DFT results

- SrTlO6I (space group P312), -1% uniaxial strain along [1-100]: PET-OMAD-S+D3(BJ) (machine-learned potential) cell volume per atom 15.2 Å^3/atom
- MnBi2AlO6 (space group R3): r2SCAN meta-GGA cell volume per atom 11.8 Å^3/atom
- WTiIr2O8 (space group Cmm2), (100)-plane biaxial strain: -1%: r2SCAN meta-GGA cell volume per atom 10.8 Å^3/atom
- Ba3Ga2Ge2 (space group Immm): r2SCAN meta-GGA cell volume per atom 31.2 Å^3/atom
- HfNi2Ru4Zn (space group Amm2), (001)-plane biaxial strain: -0.75%: r2SCAN meta-GGA cell volume per atom 13.6 Å^3/atom
- WMo2S3Se3 (space group Cm): r²SCAN+D3(BJ) cell volume per atom 19.3 Å^3/atom
- Sr2RuSe4 (space group I4/mmm): OFR2 cell volume per atom 25.7 Å^3/atom
- Zr2Te (space group Cmcm), (010)-plane biaxial strain: -1.5%: DFT (PBEsol) cell volume per atom 21.2 Å^3/atom